Simulation summary

Au2MoO4 (Fd-3m, no. 227)
functional: SevenNet-l3i5 (machine-learned potential)
lowest q = 0 optical phonon frequency ν_opt (minus sign if imaginary): -130.5 cm-1

CoTa7 (Pm-3, no. 200)
functional: vdW-DF-cx
density of electronic states g(E) within roughly 0.2 eV on either side of the Fermi level: 1.003 states/eV per atom

FeMn3Pt4 (I4/mmm, no. 139)
functional: r²SCAN
remark: not the ground state
bulk modulus B0: 185 GPa

Al3Pu (Pm-3m, no. 221)
functional: GGA-PBEsol
density of electronic states g(E) within roughly 0.4 eV on either side of the Fermi level: 1.075 states/eV per atom
largest on-site spin moment: 4.832 μB